formula, space group, system, lab value, functional, remark, result
Sc3C2Sb, P63/mmc, "neutral scandium vacancy (V_Sc) (3-fold site), 36 atoms/cell", -, r2SCAN, -, average outward displacement of the defect's nearest neighbors 0.181 Å; largest displacement of a host atom 0.197 Å
Ca5Ge3, I4/mcm, "neutral germanium self-interstitial (Ge_i), 32 atoms/cell", -, optB88-vdW, "doubtful: the average over energy may be far from the value at the Fermi level itself, and can even change the other way", mean density of states in a window of roughly ±0.4 eV centred on E_F 0.400 states/eV per atom
SrHfO3, Cmcm, "erbium substituting for strontium (Er_Sr) (8-fold site), with 25% erbium", "undoped SrHfO3 (cubic perovskite, Pm-3m): band gap = 6.1 eV", HSE06, doubtful: the cell isn't fully relaxed, computed largest energy gap near the Fermi level 0.921 eV; computed electronic gap between occupied and empty levels 0.921 eV; total magnetic moment per cell 2 Bohr magnetons; largest on-site spin moment 2.010 Bohr magnetons
CrGa4, Im-3m, "neutral chromium vacancy (V_Cr), Ga-rich limit, 25-atom supercell", -, PET-OMat-S (machine-learned potential), -, defect formation enthalpy ΔH_f 2.12 eV
V6IrAu, Pm-3, "neutral B interstitial, 32-atom cell", -, MS0, -, mean density of states in a window of roughly ±0.4 eV centred on E_F 0.943 states/eV per atom
WRhPt14, P4/mmm, -, -, r2SCAN, -, lattice parameter along the a axis 5.578 Å; lattice constant c 7.810 Å
Ta11NbSe48I4, P2, -, -, GW (G0W0@r2SCAN), "doubtful: the cells may differ in a second way, such as a distortion that only some of them made, so their differences needn't come from the stated change", computed E_g 0.68 eV
Ta2Nb2Ru(101) slab, I4/mmm, film 9.4 angstroms in thickness, -, AM05, -, computed E_g 0.00 eV